Computed values

Formula, Symmetry, Case, Functional, Result, measured
Ge7Si, "Cm, monoclinic", -, PBEsol, length of lattice vector a 14.80 Å; cell length b 3.972 Å; cell length c 6.878 Å; ρ_calc 4.974 g cm⁻³; mean nearest-neighbour (NN) spacing 2.426 Å; angle between the a and c axes of the conventional cell 117.7 deg, -
MoVO5, "P4/n, tetragonal", -2.4% biaxial strain parallel to (001), rev-vdW-DF2, length of lattice vector a 6.435 Å; cell length c 4.390 Å; ρ_calc 4.144 g cm⁻³; mean nearest-neighbour (NN) spacing 1.733 Å; minimum distance from V to its nearest neighbors 1.616 Å; maximum distance from V to its first-shell neighbors 1.616 Å, "unstrained MoVO5 (P4/n): a = 6.608, c = 4.265 Å"
Li4BiNi3O8, R-3m, -, PBE+U, length of lattice vector a 6.064 Å; cell length c 14.80 Å, -
Ga2TeSe, "P-6m2, hexagonal", at p = 2 GPa, PBE+D3(BJ), length of lattice vector a 3.889 Å; cell length c 15.67 Å; ρ_calc 5.599 g cm⁻³; mean nearest-neighbour (NN) spacing 2.488 Å; minimum distance from Se to its nearest neighbors 2.504 Å; maximum distance from Se to its first-shell neighbors 2.504 Å, -